First-principles data

At the ωB97X-D3(BJ) level, gaseous SnH2(AsH3) (name: (arsine)dihydridotin) shows a Sn Hirshfeld charge of 0.03 e, a q_Hirshfeld of each terminal H on the central Sn of -0.14 e and a Hirshfeld charge on the arsine ligand of 0.25 e.
According to DLPNO-CCSD(T)/CBS//B3LYP-D4 plus ωB97M-V/SMD solvation, the aqueous cleavage of the Si-O bond of Si(OSiH3)(OH)2-OSiH3 (a cluster model of SiO2) by H2O2 (keeping its O-O bond) (3 further explicit waters, etchant at 1 mol/L, associative path) (remark: this method missed its lab check) has a Gibbs free energy change from the separated reactants to the product complex at 25 °C of 58.2 kJ/mol.